Co3PtAl4 (#47), on the lattice of Ru3PtAl4
functional: PBEsol
net magnetization: 0.18 μ_B/atom

Mn5Al3 (#140)
functional: r²SCAN
net magnetization: 2.19 μ_B/atom

TiFe2In (#123), spins up-down-up-down
functional: LDA
net magnetization: 0.00 μ_B/atom

gamma′-TiCo3, -0.75% uniaxial strain along [111]
functional: PBEsol+SOC
net magnetization: 0.13 μ_B/atom

2H delafossite CuCrO2
functional: r²SCAN
net magnetization: 0.75 μ_B/atom

Ti2O3 (Ia-3)
functional: vdW-DF-C09
net magnetization: 0.35 μ_B/atom

Hf5Ir4Co (#123)
functional: LDA+SOC
remark: not the ground state
net magnetization: 0.02 μ_B/atom

VFeCoPd (#47)
functional: r²SCAN
remark: doubtful
net magnetization: 0.45 μ_B/atom

Ru3Ag2Co7 (#156)
functional: SCAN+rVV10
net magnetization: 1.04 μ_B/atom

VPt2S2Se4 (#164), spins alternating (0001) planes
functional: TM
net magnetization: 0.00 μ_B/atom

Rb3CrSe4 (#217)
functional: N12
net magnetization: 0.12 μ_B/atom

Heusler TiCo2Al
functional: rVV10
net magnetization: 0.25 μ_B/atom
experiment: saturation moment per atom 0.185 μB (L2_1 Heusler)

CoAg4Cu3 (#156), -0.75% biaxial strain in the (10-10) plane
functional: PBEsol
net magnetization: 0.21 μ_B/atom

IrNi5 (#189)
functional: r²SCAN
net magnetization: 0.77 μ_B/atom

FeRhPt (#107), +3.6% shear strain between [001] and [100]
functional: r²SCAN
remark: not the ground state
net magnetization: 1.50 μ_B/atom

Fe2Pd2Ni3 (#12), +1.6% biaxial strain in the (001) plane
functional: r²SCAN
net magnetization: 1.27 μ_B/atom

MnRu (Pm-3m)
functional: MGGAC
net magnetization: 1.59 μ_B/atom

Zr3CrSe6 (#148)
functional: PBEsol+SOC
net magnetization: 0.39 μ_B/atom

La2Rh4FeSb3 (#115)
functional: rMGGAC
net magnetization: 0.29 μ_B/atom

ZrVS3Se (Pm), +1.5% uniaxial strain along [010]
functional: vdW-DF
net magnetization: 0.17 μ_B/atom

Cs5CoSeO2 (#123)
functional: r²SCAN
net magnetization: 0.22 μ_B/atom

ordered PuSe0.25S0.75 (#221)
functional: r²SCAN
net magnetization: 2.86 μ_B/atom

Ba3ScMn2O9 (#164)
functional: PBEsol
net magnetization: 0.00 μ_B/atom

TiPt2CoGe2 (#187)
functional: PBEsol
net magnetization: 0.15 μ_B/atom